DFT results

non-crystalline HfO2 with 6.7 surface OH groups per square nanometer, reaction O-H* + HfCp(NMe2)3 → O-Hf(C5H5)(NMe2)2* + HNMe2 (HfCp(NMe2)3 = (cyclopentadienyl)tris(dimethylamido)hafnium) at a full inhibitor layer of HCOOH (bound by HCOOH + OH* → CHO2* + H2O; 6.7 per nm²), less one molecule per cell,, A = 1.19 nm² per cell | r2SCAN+rVV10 (remark: a surface atom is drawn up, over an unknown barrier; one patch of a glass that a learned potential made; other bonds change too) | Bader charge of the reacting H atom at the transition state 0.56 e | Bader charge of the reacting Hf atom at the transition state 2.48 e | Bader charge of the reacting N atom at the transition state -1.24 e
non-crystalline SiO2 with 4.1 surface OH per nm², reaction O-H* + (O)2SiHCl* → (O)3SiH* + HCl (later ligand exchange; following O-H* + SiHCl3 → O-SiHCl2* + HCl and then O-H* + O-SiHCl2* → (O)2SiHCl* + HCl; the grafted Si is bonded to two O of the surface), A = 1.45 nm² per surface cell | r2SCAN+rVV10 (remark: one patch of a glass that a learned potential made) | Bader charge of the reacting H atom at the transition state 0.50 e | Bader charge of the reacting O atom at the transition state -1.59 e | Bader charge of the reacting Si atom at the transition state 3.16 e | Bader charge of the reacting Cl atom at the transition state -0.52 e